Relaxed structures from a DFT study of O on P's site next to interstitial H in GaP (F-43m)

They can include metastable forms, forms that only their symmetry keeps from distorting, and reference structures, such as a clean host or a free molecule. Many lattices were held, and may come from another functional. Learned potentials proposed many of the starting structures, and made any amorphous part.

A supercell with the defect (108 Ga, 1 H, 1 O and 107 P atoms), relaxed in r2SCAN:
217
Lattice="0 0 16.3558 0 16.3559 0 -16.3559 0 0" pbc="T T T"
Ga -5.442 0.005 0.007
Ga -0.003 0.008 0.004
Ga -13.635 2.734 0.005
Ga -8.173 2.735 0.007
Ga -16.346 5.487 0.027
Ga -10.91 5.457 0.007
Ga -8.17 8.175 0.004
Ga -2.691 8.187 0.028
Ga -5.444 10.898 0.005
Ga -2.721 13.623 0.007
Ga -2.715 2.788 0.066
Ga -5.392 5.462 0.065
P -14.921 6.866 1.291
P -12.237 9.562 1.341
P -1.312 9.606 1.298
P -14.972 12.296 1.342
P -15 1.373 1.37
P -9.539 1.374 1.371
P -4.082 1.373 1.376
P -12.284 4.1 1.375
P -6.805 4.095 1.376
P -9.539 6.815 1.365
P -6.806 9.534 1.37
P -4.077 12.249 1.375
P -9.522 12.277 1.363
P -12.258 15.012 1.363
P -6.804 14.995 1.371
P -1.362 14.995 1.365
P -1.361 4.187 1.47
P -3.993 6.816 1.469
Ga -16.222 8.304 2.599
Ga -13.634 0.008 2.729
Ga -8.178 0 2.728
Ga -10.916 2.733 2.728
Ga -5.468 2.71 2.734
Ga -0.008 2.734 2.733
Ga -13.657 5.487 2.715
Ga -8.18 5.452 2.733
Ga -10.903 8.185 2.719
Ga -5.444 8.171 2.733
Ga -8.17 10.9 2.728
Ga -2.692 10.876 2.717
Ga -13.573 10.96 2.696
Ga -16.349 13.631 2.719
Ga -5.444 13.617 2.728
Ga -10.883 13.651 2.721
Ga -2.726 16.354 2.733
Ga -2.698 5.482 2.993
H -0.73 7.407 3.494
P -14.921 9.612 4.038
P -12.305 1.398 4.096
P -6.825 1.353 4.102
P -1.373 1.365 4.098
P -4.137 4.041 4.145
P -9.549 4.089 4.092
P -15.1 4.187 4.086
P -12.273 6.823 4.08
P -6.813 6.805 4.099
P -3.993 9.435 4.088
P -9.539 9.539 4.088
P -6.781 12.23 4.096
P -12.236 12.298 4.085
P -1.355 12.261 4.081
P -14.995 14.995 4.089
P -9.533 15.002 4.098
P -4.089 14.985 4.092
O -1.895 6.287 4.617
Ga -10.929 0.01 5.448
Ga -13.696 2.788 5.44
Ga -10.914 5.459 5.445
Ga -0.267 5.483 5.421
Ga -2.698 7.911 5.423
Ga -13.657 8.188 5.417
Ga -5.392 10.839 5.441
Ga -16.345 10.877 5.417
Ga -10.91 10.897 5.447
Ga -13.637 13.624 5.447
Ga -8.168 13.606 5.448
Ga -2.719 13.62 5.445
Ga -8.199 2.714 5.456
Ga -2.76 2.683 5.487
Ga -5.496 5.417 5.487
Ga -8.18 8.171 5.451
Ga -5.464 16.335 5.456
Ga -0.007 16.354 5.452
P -15.1 6.818 6.717
P -1.361 9.434 6.717
P -4.115 1.327 6.841
P -15.006 1.373 6.808
P -9.562 1.356 6.82
P -12.291 4.102 6.802
P -6.852 4.063 6.841
P -9.549 6.812 6.815
P -12.284 9.529 6.804
P -6.805 9.528 6.808
P -15.005 12.249 6.803
P -4.076 12.244 6.802
P -9.544 12.256 6.811
P -12.278 14.99 6.811
P -6.822 14.972 6.82
P -1.366 14.985 6.815
P -1.418 4.042 6.862
P -4.137 6.759 6.863
Ga -13.696 5.463 8.116
Ga -2.715 10.838 8.116
Ga -13.638 0.005 8.168
Ga -10.927 2.73 8.173
Ga -5.469 2.708 8.195
Ga -0.009 2.711 8.193
Ga -8.199 5.447 8.19
Ga -2.76 5.417 8.221
Ga -10.916 8.176 8.17
Ga -5.468 8.169 8.194
Ga -0.008 8.171 8.17
Ga -13.635 10.899 8.17
Ga -8.173 10.896 8.168
Ga -10.906 13.628 8.17
Ga -5.448 13.608 8.174
Ga -0.002 13.617 8.17
Ga -8.187 16.347 8.178
Ga -2.73 16.335 8.19
P -12.279 1.364 9.54
P -15.006 4.096 9.531
P -9.562 4.084 9.547
P -12.305 6.808 9.506
P -1.373 6.805 9.539
P -15 9.534 9.531
P -9.539 9.533 9.53
P -4.082 9.528 9.53
P -1.37 12.229 9.506
P -12.269 12.265 9.53
P -6.814 12.255 9.54
P -15.001 14.994 9.53
P -9.547 14.987 9.542
P -4.094 14.972 9.548
P -6.83 1.348 9.556
P -1.376 1.353 9.551
P -4.115 4.063 9.577
P -6.825 6.802 9.551
Ga -10.907 0.003 10.901
Ga -0.002 0 10.904
Ga -13.638 2.735 10.898
Ga -8.187 2.726 10.913
Ga -2.73 2.713 10.925
Ga -5.464 5.447 10.925
Ga -10.929 5.455 10.893
Ga -0.007 5.452 10.906
Ga -13.634 8.175 10.895
Ga -8.178 8.176 10.904
Ga -2.726 8.171 10.906
Ga -10.897 10.906 10.89
Ga -5.442 10.896 10.898
Ga -0.003 10.9 10.896
Ga -13.628 13.637 10.89
Ga -8.175 13.627 10.901
Ga -2.722 13.606 10.894
Ga -5.452 16.346 10.913
P -12.258 9.541 12.248
P -14.993 12.276 12.248
P -15.001 1.374 12.265
P -9.547 1.362 12.273
P -4.094 1.356 12.287
P -12.278 4.092 12.269
P -6.822 4.084 12.287
P -1.366 4.089 12.274
P -14.995 6.815 12.265
P -9.533 6.806 12.258
P -4.089 6.812 12.274
P -6.804 9.533 12.265
P -1.362 9.539 12.265
P -9.536 12.265 12.262
P -4.085 12.256 12.27
P -12.269 14.998 12.262
P -6.815 14.986 12.273
P -1.371 15 12.259
Ga -13.628 0.014 13.623
Ga -8.175 0.003 13.633
Ga -10.906 2.734 13.632
Ga -0.002 2.733 13.642
Ga -13.637 5.457 13.636
Ga -2.72 5.458 13.64
Ga -16.349 8.184 13.629
Ga -10.883 8.183 13.608
Ga -5.444 8.176 13.643
Ga -13.616 10.918 13.604
Ga -8.163 10.906 13.623
Ga -2.721 10.897 13.637
Ga -16.351 13.649 13.61
Ga -10.896 13.638 13.622
Ga -5.444 13.628 13.632
Ga -2.722 0.01 13.654
Ga -5.448 2.73 13.652
Ga -8.168 5.455 13.654
P -12.269 1.374 14.995
P -6.814 1.364 15.005
P -1.37 1.398 15.03
P -15.005 4.1 15.01
P -9.544 4.092 15.004
P -4.076 4.102 15.016
P -12.236 6.818 14.962
P -6.781 6.808 15.029
P -1.355 6.823 14.998
P -9.522 9.541 14.983
P -4.077 9.529 15.011
P -14.972 9.562 14.964
P -12.256 12.278 14.982
P -6.803 12.265 14.995
P -1.359 12.295 14.964
P -14.993 15.012 14.984
P -9.536 14.998 14.995
P -4.085 14.99 15.004
Ga -13.573 8.208 16.299
Ga -10.877 10.919 16.341
Ga -16.327 10.956 16.304
Ga -13.616 13.656 16.341
Ga -10.897 0.014 16.354
Ga -8.163 13.637 16.354
